DFT results

| Crystal | Symmetry | System | Theory | Remark | Result | experiment |
|---|---|---|---|---|---|---|
| Mo2AuSe4 | Fd-3m | - | r2SCAN meta-GGA | not the ground state | elastic constant C44 23.37 GPa; largest spin moment on one atom 2.220 μB; Poisson's ratio (Hill average) 0.398; longitudinal speed of sound in a polycrystal 3.861 km/s; transverse speed of sound in a polycrystal 1.590 km/s; elastic Debye temperature 188.0 K | - |
| indium phosphide | - | under +2.25% shear between [001] and [110] | PBEsol+D3 | - | electron effective mass 0.05 m_e | unstrained InP (zincblende, F-43m): electron mass 0.078 m_e |
| C10H6S2 | P-1 | using the C10H6Se2 cell parameters | HSE06+D3 | - | calculated smallest direct gap 3.429 eV | - |
| Lu2TaN3O | Immm | - | HSE06 hybrid DFT | - | formation energy -1.7 eV/atom | - |
| Pd10SeS7 | P1 | -1% [010] uniaxial strain | HSE06 hybrid DFT | - | density of states within about 0.4 eV of the Fermi level 0.319 states/eV per atom | - |
| Mg2TiGeO6 | C2/m | using the Mg2SnGeO6 cell parameters | r2SCAN meta-GGA | - | calculated band gap 2.7 eV | - |
| InGa2AlP4 | P-42m | - | HSE06 hybrid DFT | - | calculated band gap 2.3 eV | - |
| Sr2CaCoS6 | P2_1/c | spin polarization neglected | GGA-PBEsol | - | density of states within about 0.4 eV of the Fermi level 0.750 states/eV per atom | - |